First-principles data

1. unsupported 6-cation-layer HfO2 (-111) slab cleaved from the monoclinic P21/c phase, 2×1 cell, bare, 2 La on Hf sites and 1 O vacancy per 87 Å² cell, dopants in the outermost cation layer: r2SCAN+rVV10 (remark: not checked against measurements) mean effective coordination number of La 5.45, mean bond length of La 2.373 Å, mean Bader charge of La 2.15 e, shortest distance from La to La 3.84 Å, shortest distance from La to O vacancy 2.04 Å, mean change in the bond vectors far from the dopants 0.00 Å